Simulation summary

Within r2SCAN, Rh₅Ag₃ [No. 25] is found to have a calculated density of 11.56 g/cm^3, an average distance from each atom to its closest neighbor of 2.679 angstrom, a unit-cell parameter a of 2.736 angstrom, a b of 9.013 angstrom, a unit cell dimension c of 4.880 angstrom and a mean distance d_avg of the 12 nearest atoms from the Rh site of 2.765 angstrom.
BaS [P63mc] was studied in r2SCAN, where its calculated density equals 3.622 g/cm^3, its average distance from each atom to its closest neighbor equals 3.072 angstrom, its unit-cell parameter a equals 5.320 angstrom, its unit cell dimension c equals 12.68 angstrom and its mean distance between the S site and its first-shell neighbors equals 3.097 angstrom. Measurements on BaS (cubic, Fm-3m) find a density of 4.3 g/cm³ (293 K).
Co3NiAl4 [Im-3m] was studied in PBEsol, where its calculated density equals 6.256 g/cm^3, its average distance from each atom to its closest neighbor equals 2.455 angstrom, its unit-cell parameter a equals 5.670 angstrom and its mean distance d_avg of the 8 nearest atoms from the Ni site equals 2.455 angstrom.
SiS₂ (silicon(IV) sulfide) [No. 205] was studied in r²SCAN+D3(BJ), where its calculated density equals 3.317 g/cm^3, its average distance from each atom to its closest neighbor equals 2.329 angstrom, its unit-cell parameter a equals 5.694 angstrom and its minimum distance from Si to any other atom equals 2.329 angstrom. Measurements on SiS2 (Ibam) find a density of 2020 kg/m³ (298 K).
Within PBEsol, Y₂Mn₃CoSi₄ [No. 115] is found to have a calculated density of 5.719 g/cm^3, an average distance from each atom to its closest neighbor of 2.446 angstrom, a unit-cell parameter a of 3.860 angstrom, a unit cell dimension c of 10.01 angstrom and a mean distance d_avg of the 4 nearest atoms from the Co site of 2.282 angstrom.
Within HSE06, BeZnHg4S2Se4 [Cm] is found to have a calculated density of 7.072 g/cm^3, an average distance from each atom to its closest neighbor of 2.375 angstrom, a unit-cell parameter a of 7.111 angstrom, a b of 12.42 angstrom, a unit cell dimension c of 6.682 angstrom and a β (conventional cell) of 90.28 deg.
NaLuTe₂ [No. 187] was studied in r2SCAN, where its calculated density equals 6.156 g/cm^3, its average distance from each atom to its closest neighbor equals 3.051 angstrom, its unit-cell parameter a equals 4.201 angstrom and its unit cell dimension c equals 31.99 angstrom.
Within r2SCAN, Mn3CoIn4 [P4/mmm] is found to have a calculated density of 8.050 g/cm^3, an average distance from each atom to its closest neighbor of 2.834 angstrom, a unit-cell parameter a of 3.077 angstrom, a unit cell dimension c of 14.88 angstrom and a mean distance between the In site and its first-shell neighbors of 2.944 angstrom.
Within rVV10, VSnPtSe₆ [No. 8] (spins antiparallel between neighbouring (001) planes) is found to have a calculated density of 6.606 g/cm^3 and an average distance from each atom to its closest neighbor of 2.577 angstrom.
Within r2SCAN, Cu2InBTe4 [I-4] is found to have a calculated density of 6.120 g/cm^3, an average distance from each atom to its closest neighbor of 2.445 angstrom, a unit-cell parameter a of 5.936 angstrom, a unit cell dimension c of 11.75 angstrom and a mean distance between the Te site and its first-shell neighbors of 2.317 angstrom.
Within r2SCAN, Mg2Cu3Si [R-3m] is found to have a calculated density of 5.303 g/cm^3, an average distance from each atom to its closest neighbor of 2.560 angstrom, a unit-cell parameter a of 4.973 angstrom, a unit cell dimension c of 11.73 angstrom and a mean distance d_avg of the 12 nearest atoms from the Cu site of 2.668 angstrom.
Pb3ZrSn2O9 [Cm] was studied in r2SCAN, where its calculated density equals 8.564 g/cm^3, its average distance from each atom to its closest neighbor equals 2.116 angstrom, its unit-cell parameter a equals 10.19 angstrom, its b equals 5.825 angstrom, its unit cell dimension c equals 7.146 angstrom and its β (conventional cell) equals 90.45 deg.
Within r2SCAN, Cu₂CdSiS₄ [No. 121] is found to have a calculated density of 4.304 g/cm^3, an average distance from each atom to its closest neighbor of 2.235 angstrom, a unit-cell parameter a of 5.460 angstrom, a unit cell dimension c of 10.25 angstrom and a mean distance d_avg of the 4 nearest atoms from the Cd site of 2.549 angstrom. In experiments on Cu2CdSiS4 (wurtz-stannite, Pmn21), the density is 4.258 g/cm³ (300 K, X-ray).
Ca₄Ir₂Co₂AlGa [No. 5] was studied in PBEsol, where its calculated density equals 6.513 g/cm^3, its average distance from each atom to its closest neighbor equals 2.645 angstrom, its unit-cell parameter a equals 9.902 angstrom, its b equals 5.270 angstrom, its unit cell dimension c equals 8.139 angstrom and its β (conventional cell) equals 114.3 deg.
Mg₂TiAl [No. 123] was studied in r2SCAN, where its calculated density equals 2.804 g/cm^3, its average distance from each atom to its closest neighbor equals 2.890 angstrom, its unit-cell parameter a equals 4.087 angstrom, its unit cell dimension c equals 4.378 angstrom and its mean distance d_avg of the 12 nearest atoms from the Al site equals 2.960 angstrom.
Within r2SCAN, Cs₂CrOBr₅ [No. 107] is found to have a calculated density of 4.016 g/cm^3, an average distance from each atom to its closest neighbor of 2.588 angstrom, a unit-cell parameter a of 7.533 angstrom, a unit cell dimension c of 10.69 angstrom and a mean distance between the Cr site and its first-shell neighbors of 1.592 angstrom.